DFT results

Compound; Case; Theory; Remark; Result
amorphous Ga-Zn mixed oxide with a molar Ga-to-Zn ratio of 1:2; "O atom (bonded to 4 Zn; 3.94 Å from the defect) at an O vacancy holding one H (charge +1; as H on metal; the missing O was bonded to 1 Ga and 3 Zn; nearest metals Ga at 1.8 Å, Zn at 2.3 Å, Zn at 2.4 Å, Zn at 2.5 Å and Zn at 3.6 Å)"; HSE06 on r2SCAN geometries; "such values missed their lab check; a learned potential made the glass"; nuclear quadrupole coupling constant C_Q of ¹⁷O -1.84 MHz
amorphous In-Ga mixed oxide with a molar In-to-Ga ratio of 1:2; "O atom (bonded to 1 In and 2 Ga; 3.73 Å from the defect) at an O vacancy holding two H (charge +2; as one H on metal and a hydroxyl; the missing O was bonded to 3 Ga; nearest metals Ga at 2.0 Å, Ga at 2.1 Å, Ga at 2.3 Å, Ga at 2.8 Å and Ga at 3.1 Å)"; LAK on r2SCAN geometries; "such values missed their lab check; a learned potential made the glass"; nuclear quadrupole coupling constant C_Q of ¹⁷O 4.75 MHz
amorphous In-Zn mixed oxide with a molar In-to-Zn ratio of 5:1; O atom (bonded to 4 In at 2.10 to 2.27 Å), defect-free, quenched sample 7; r²SCAN; "such values missed their lab check; a learned potential made the glass"; "nuclear quadrupole coupling constant C_Q of ¹⁷O 1.95 MHz; asymmetry parameter of the nuclear quadrupole interaction 0.37"
amorphous In-Zn oxide (In:Zn = 1:2); "O atom (bonded to 2 In and 2 Zn; 3.33 Å from the defect) at interstitial H (charge -1; as H on metal; nearest metals Zn at 1.6 Å, Zn at 1.9 Å, In at 2.2 Å, Zn at 3.0 Å and In at 3.4 Å)"; r²SCAN; "such values missed their lab check; a learned potential made the glass; usually not the lowest form at this charge"; "nuclear quadrupole coupling constant C_Q of ¹⁷O 2.49 MHz; asymmetry parameter of the nuclear quadrupole interaction 0.84"
amorphous In-Zn mixed oxide with a molar In-to-Zn ratio of 1:3; "O atom (bonded to 4 Zn; 3.59 Å from the defect) at an O vacancy (charge +2; the missing O was bonded to 2 In and 2 Zn; nearest metals In at 2.4 Å, In at 2.5 Å, Zn at 2.5 Å, Zn at 2.9 Å and Zn at 2.9 Å)"; HSE06 on r2SCAN geometries; "such values missed their lab check; a learned potential made the glass"; nuclear quadrupole coupling constant C_Q of ¹⁷O 1.72 MHz
amorphous In-Ga mixed oxide with a molar In-to-Ga ratio of 3:1; "O atom (bonded to 3 In and 1 Ga; 3.84 Å from the defect) at interstitial H (charge -1; as H on metal; nearest metals Ga at 1.7 Å, In at 2.3 Å, Ga at 2.9 Å, Ga at 3.2 Å and In at 3.3 Å)"; HSE06 on r2SCAN geometries; "such values missed their lab check; a learned potential made the glass; usually not the lowest form at this charge"; nuclear quadrupole coupling constant C_Q of ¹⁷O -1.62 MHz
amorphous phase of In-Ga-Zn-O with 1:3:6 cation stoichiometry; "O atom (bonded to 1 Ga and 3 Zn; 2.76 Å from the defect) at an O vacancy (charge 0; the missing O was bonded to 2 Ga and 1 Zn; nearest metals Ga at 1.0 Å, Ga at 2.0 Å, Zn at 2.4 Å, Zn at 3.1 Å and Zn at 3.6 Å)"; r²SCAN; "such values missed their lab check; a learned potential made the glass; the sign means little, as η is near 1"; "nuclear quadrupole coupling constant C_Q of ¹⁷O -1.27 MHz; asymmetry parameter of the nuclear quadrupole interaction 0.95"
amorphous Ga-Zn mixed oxide with a molar Ga-to-Zn ratio of 1:1; "O atom (bonded to 2 Ga and 1 Zn; 3.11 Å from the defect) at an O vacancy (charge +2; the missing O was bonded to 2 Ga and 2 Zn; nearest metals Ga at 2.2 Å, Zn at 2.4 Å, Zn at 2.5 Å, Ga at 2.6 Å and Ga at 3.2 Å)"; LAK on r2SCAN geometries; "such values missed their lab check; a learned potential made the glass"; nuclear quadrupole coupling constant C_Q of ¹⁷O 4.69 MHz